Calculated properties

rock-salt PbTe [Fm-3m], +2% biaxial strain in the (001) plane, other dimensions held
functional: SevenNet-0 (machine-learned potential)
strain energy: 8.800 meV per atom
average in-plane stress (tensile positive): 1.900 GPa

Sr3GaNbO7 [No. 107], +1% biaxial strain in the (001) plane
functional: PBEsol
strain energy: 1.961 meV per atom
average in-plane stress (tensile positive): 2.466 GPa

LaYAl2O6 [No. 121], +1.6% biaxial strain in the (001) plane
functional: PBEsol
strain energy: 5.277 meV per atom
average in-plane stress (tensile positive): 5.200 GPa

Co3GeSi2 [No. 65], -2% biaxial strain in the (010) plane
functional: PBEsol
remark: doubtful
strain energy: 6.233 meV per atom

Pb2HfZrO6 [No. 107], -1% biaxial strain in the (110) plane
functional: PBEsol
strain energy: 2.891 meV per atom
average in-plane stress (tensile positive): -3.080 GPa

wurtzite GaN [P63mc], +2% biaxial strain in the (0001) plane
functional: RPBE+D3
strain energy: 10.87 meV per atom
average in-plane stress (tensile positive): 7.316 GPa

tetragonal barium metatitanate [No. 99], +1% biaxial strain in the (100) plane, other dimensions held
functional: MACE-MPA-0 (machine-learned potential)
strain energy: 1.966 meV per atom
average in-plane stress (tensile positive): 2.264 GPa

Ti7C3N4 [No. 160], -1.5% biaxial strain in the (11-20) plane
functional: PET-MAD-S 1.6 (machine-learned potential)
strain energy: 7.286 meV per atom
average in-plane stress (tensile positive): -8.131 GPa

SrPbTi2O6 [No. 25], -2.25% biaxial strain in the (010) plane
functional: PBEsol
strain energy: 10.86 meV per atom
average in-plane stress (tensile positive): -6.614 GPa

cubic perovskite barium metastannate, +1.5% uniaxial strain along [110], other dimensions held
functional: rigid-ion Morse (force field)
strain energy: 2.669 meV per atom
σ (uniaxial, tension positive): 3.996 GPa

Li2HOI [No. 62], +5.4% shear strain between [100] and [010]
functional: PBE
strain energy: 1.018 meV per atom
τ_shear: 0.305 GPa

bct indium metal, +3.6% biaxial strain in the (001) plane, other dimensions held
functional: PBE
remark: doubtful
strain energy: 15.11 meV per atom